First-principles data

Calculations on the reaction Ti(CH3)2* + H* → Ti(CH3)* + CH4* on Al-terminated Al3Ti(110) with r2SCAN+rVV10//rev-vdW-DF2 (remark: the same calculation in rev-vdW-DF2 missed its lab check; the saddle is only one stage's, and another may be higher; a lower minimum lies just before the saddle; DFT didn't follow the whole path) yield an Ea relative to separately adsorbed reactants of 0.83 eV.
With harmonic transition-state theory on r2SCAN+rVV10//rev-vdW-DF2, we obtain for the reaction Ru(EtCp)(dmpd)* → Ru(CH3C(CH)CHC(CH2)CH3)(EtCp)* + H* on Ru(0001) precovered with 5.0 H per nm² (1.59 nm² cell, dmpd: 2,4-dimethylpentadienyl) (remark: the same calculation in rev-vdW-DF2 missed its lab check on clean surfaces' barriers; the search may have missed a lower arrangement of the layer; may be too fast, as any rise to the separated fragments isn't counted) a log10(k1/s⁻¹), forward step, T = 200 °C of 11.3, a log10(k1/s⁻¹), forward step, T = 300 °C of 11.6 and a log10(k1/s⁻¹), forward step, T = 400 °C of 11.9.
With ωB97X-D3(BJ), we obtain for gaseous InH2(OH2) (name: aquadihydridoindium) a Hirshfeld charge on In of 0.18 e, a Hirshfeld charge on each terminal H atom bonded to the central In of -0.17 e, a Hirshfeld charge on the aqua ligand of 0.16 e, a Hirshfeld spin density on In of 0.78, a Hirshfeld atomic spin population of each lone hydrogen atom on the central indium of 0.1 and a Hirshfeld spin population on the aqua ligand of 0.02.
With transition-state theory on r2SCAN+rVV10, we obtain for stepped Mo(110) with a single Mo adatom and a close-packed step having Sn at every second edge position (remark: this method missed its lab check on barriers; the adatom is metastable, as it's lower once it enters or rearranges the surface; the slab's magnetism may be an artefact; the added element's arrangement is assumed) an on-terrace surface-diffusion hopping rate per path at 25 °C of 110 s⁻¹, an on-terrace surface-diffusion hopping rate per path at 100 °C of 12000 s⁻¹, an on-terrace surface-diffusion hopping rate per path at 250 °C of 2.8e+06 s⁻¹ and an on-terrace surface-diffusion hopping rate per path at 400 °C of 5.7e+07 s⁻¹.